At the HSE06-D3(BJ)//r2SCAN+rVV10 level, the reaction [C2H3O2]* + HfCp(NMe2)3 → NMe2* + [C2H3O2]Hf(C5H5)(NMe2)2 (HfCp(NMe2)3 = (cyclopentadienyl)tris(dimethylamido)hafnium) at a full inhibitor layer of acetic acid (bound by AcOH + OH* → C2H3O2* + H2O; 3.4 per nm²), less one molecule per cell, on a-SiO₂ with an OH site density of 4.1 sites/nm² (1.45 nm² periodic slab model) (remark: not checked against measurements; an unconfirmed saddle; one patch of a glass that a learned potential made; the slab has a lower form) shows a transition-state energy (relative to the separated reactants) of 0.19 eV and an activation barrier (from the adsorbed state) of 1.16 eV.